Simulation summary

wurtzite AlN (P63mc), +2% uniaxial strain along [0001] by DFT-r2SCAN -> average strain perpendicular to the loading direction -0.350 %
Ni2B (I4/mcm), -2.4% uniaxial strain along [001] by DFT-r2SCAN -> average strain perpendicular to the loading direction 0.693 %
rhombohedral SrSb2SnO6 (R3, rhombohedral), +3% strain applied along the [0001] axis by DFT-PBEsol -> average strain perpendicular to the loading direction -0.099 %
VB2 (R-3m), -0.8% uniaxial strain along [0001] by DFT-r2SCAN -> average strain perpendicular to the loading direction 0.128 %
SnGeSi4 (P3m1), +0.8% uniaxial strain along [0001] by DFT-r2SCAN -> average strain perpendicular to the loading direction -0.135 %
tetragonal AlGa2InSb4 (I-4, tetragonal), +2% strain applied along the [110] axis by DFT-r2SCAN -> average strain perpendicular to the loading direction -0.488 %
delafossite InAgO2 (R-3m, rhombohedral), +1.2% strain applied along the [1-100] axis by DFT-HSE06 -> average strain perpendicular to the loading direction -0.292 %
trigonal Ti6O (P-31m, trigonal), +1% strain applied along the [11-20] axis by DFT-r2SCAN -> average strain perpendicular to the loading direction -0.305 %